Ir7Sn (Fm-3m) by SevenNet-0 (machine-learned potential) (remark: without LO-TO splitting) => highest Γ-point phonon frequency 138 cm^-1
ScCu4As2 (P4_2/mnm) by LAK => DOS near EF (about ±0.4 eV) 0.286 states/eV per atom
HgVF6 (R-3) by GGA-PBEsol => cell volume per atom 14.1 Å^3/atom
NbRu2Co (Pmm2) by HSE06 => computed band gap 0.00 eV